Simulation summary

formula, symmetry, case, functional, remark, ΔE_f [eV atom⁻¹]
Sr4SSe3, Cmmm, -, hybrid DFT (HSE06), -, -2.3
C3Si2V, Cmc2_1, Cmc21 atomic arrangement with 56% mixed pairs, optB86b-vdW, doubtful: it includes the strain energy of another functional's geometry, 0.0
ordered Hf0.25Ti0.75O2, C2/m, -, revTPSS, doubtful: it includes the strain energy of another functional's geometry, -3.1
AsKS3, Immm, -, mBEEF, doubtful: it includes the strain energy of another functional's geometry, -0.6
C3H5ClN2S, P2_1/c, -, rVV10, -, -0.2
Ag3AuCaIn2Mg, R3m, R3m atomic arrangement with 17% mixed pairs, DFT-PBEsol, -, -0.3
As2Ga4NSb, R3m, -, DFT (r2SCAN), -, -0.1
La3N3P2Zn2, I4/mmm, -, MS-PBEl, doubtful: it includes the strain energy of another functional's geometry, -0.8